1. polar orthorhombic hafnium dioxide (Pca2_1), interstitial calcium (Ca_i) diffusion, path: the lowest for long-range travel along one line, charge +2: r²SCAN (remark: depends on the cell's size; a rival form or path lies close; it may have changed its form; not checked against measurements) activation energy for migration under -2% biaxial strain in the (001) plane 2.661 eV
2. reaction in which H2O2 in water oxidizes the germanium–tin bond of the GeSn model cluster GeH3-SnH3, oxidation in a single elementary step, 1 molar etchant, 3 more waters included explicitly: r2SCAN-D4/SMD//B3LYP-D4 (remark: this method missed its lab check) largest free energy barrier at 25 °C measured from the reactants or any preceding minimum 119.5 kJ/mol, common logarithm of the transition-state theory (TST) rate per bond per second in 1 molar etchant at 25 °C -8.1
3. amorphous phase of In-Ga-Zn-O with 3:1:2 cation stoichiometry, In atom (bonded to 6 O; 3.42 Å from the defect) at an O vacancy holding one H (charge +1; as H on metal; the missing O was bonded to 3 In and 1 Zn; nearest metals Zn at 1.8 Å, In at 2.1 Å, In at 2.5 Å, In at 2.6 Å and Zn at 3.6 Å): LAK on r2SCAN geometries (remark: such values missed their lab check, which had only other elements; a learned potential made the glass) C_Q (e²qQ/h) of ¹¹⁵In 122 MHz
4. Ni–Ni pair (neutral atoms, isolated), zero of energy at infinitely separated atoms, lowest electronic state obtained: scalar-relativistic r2SCAN (remark: not checked against measurements) interatomic potential at 0.25 Å 8302.2 eV, interatomic potential at 0.3 Å 5369.5 eV, interatomic potential at 0.35 Å 3668.3 eV, interatomic potential at 0.4 Å 2524.2 eV, interatomic potential at 0.45 Å 1722.1 eV, interatomic potential at 0.5 Å 1200.0 eV